* ilmenite-type CoMnO₃, +1.6% biaxial strain in the (0001) plane: PBEsol (remark: not the ground state) unit-cell parameter a 4.928 Å, lattice parameter c 13.49 Å, ρ_calc 5.683 g/cc, ⟨d_NN⟩ 1.918 Å, d_min(Mn–first shell) 1.903 Å, longest Mn bond length in the first coordination shell 1.936 Å; vs experiment: unstrained CoMnO3 (ilmenite, R-3): a = 4.933, c = 13.71 Å (298 K)